r2SCAN gives Al2SnSe in I-42d (remark: doubtful) a hole eff. mass (directional harmonic avg.) of 0.494 m_e.
PBEsol predicts that AuCl2Rb3 in I4/mmm, #139 has a hole eff. mass (directional harmonic avg.) of 0.910 m_e, a GH of 7.06 GPa, an aggregate Young's modulus Y (VRH) of 18.18 GPa, an elastic stiffness c11 of 23.00 GPa and an elastic stiffness c12 of 15.50 GPa.
HISS+SOC gives In3NaP2Te2 in P-4m2, #115 (remark: doubtful) a hole eff. mass (directional harmonic avg.) of 0.343 m_e.
LDA gives ordered Hg0.25Cd0.75S0.75Se0.25 in R3m, #160 a hole eff. mass (directional harmonic avg.) of 0.133 m_e.
PBEsol gives ordered BeZnTe1.5S0.5 in Cm, #8 a hole eff. mass (directional harmonic avg.) of 0.294 m_e, a GH of 33.00 GPa, an aggregate Young's modulus Y (VRH) of 83.66 GPa, a highest zone-center phonon frequency of the computed cell of 543.9 cm⁻¹, a ΔE_mix vs. Cm BeZnS2 and Cm BeZnTe2 of 56.82 meV per atom and a Hill-averaged Poisson ratio of 0.268.
r2SCAN gives RbHgGaF6 in P312 (remark: doubtful) a hole eff. mass (directional harmonic avg.) of 6.209 m_e.
PBEsol predicts that Na2MgZrSe4 in P2/m has a hole eff. mass (directional harmonic avg.) of 0.399 m_e, a GH of 26.32 GPa, an aggregate Young's modulus Y (VRH) of 65.86 GPa, a Hill-averaged Poisson ratio of 0.251 and an isotropic aggregate VP of 4.253 km/s.
OFR2 predicts that BrClH2O2Sr2 in P3m1, #156 has a hole eff. mass (directional harmonic avg.) of 1.450 m_e.